First-principles data

r2SCAN+rVV10 run on UHf4N6 (Cmcm) finished: intermediate principal plasma energy normalized to the largest = 0.62, solar absorptivity of a planar surface = 56 %, T_vis (daylight, 10 nm thick film) = 72 %, plasmonic quality factor −ε1/ε2 at 633 nm = 0.29, reflectivity at 633 nm = 39 %, reflectance difference between polarizations at 633 nm = 24 points
r2SCAN meta-GGA run on tetragonal Co4Mn3Si (I4/mmm, no. 139) finished: intermediate principal plasma energy normalized to the largest = 0.96, solar absorptivity of a planar surface = 47 %, T_vis (daylight, 10 nm thick film) = 22 %, plasmonic quality factor −ε1/ε2 at 633 nm = 0.00, reflectivity at 633 nm = 41 %, reflectance difference between polarizations at 633 nm = 0 points
r2SCAN meta-GGA run on tetragonal Cr4Mo (I4/m, no. 87) finished: intermediate principal plasma energy normalized to the largest = 0.86, solar absorptivity of a planar surface = 45 %, T_vis (daylight, 200 nm thick film) = 0.00 %, plasmonic quality factor −ε1/ε2 at 555 nm = 0.00, reflectivity at 555 nm = 58 %, reflectance difference between polarizations at 555 nm = 2 points
r2SCAN meta-GGA run on orthorhombic CTa2Ti (Cmmm, no. 65) finished: intermediate principal plasma energy normalized to the largest = 0.57, solar absorptivity of a planar surface = 44 %, T_vis (daylight, 200 nm thick film) = 0.00 %, plasmonic quality factor −ε1/ε2 at 555 nm = 0.00, reflectivity at 555 nm = 51 %, reflectance difference between polarizations at 555 nm = 3 points